Calculated properties

| compound | system | method | remark | smallest bond length d(Si–Cl) [Å] | largest bonded Si–Cl distance [Å] | shortest Si–O bond length to the surface [Å] | length of the longest bond from silicon to surface oxygen [Å] | height above the topmost non-hydrogen atom of the adsorbate-free surface [Å] |
|---|---|---|---|---|---|---|---|---|
| bare m-ZrO<sub>2</sub>(-111) surface | Si atom (in Cl2Si; bonded to 2 Cl, and to 2 O of the surface) of the adsorbed product of the step SiCl3* → SiCl2* + Cl* (earlier: Si2Cl6 dissociates at its bond to SiCl3; SiCl3 = trichlorosilyl), surface coverage 0.75 nm⁻² | r2SCAN+rVV10 | the product may have lower forms | 2.03 | 2.05 | 1.59 | 1.64 | 1.3 |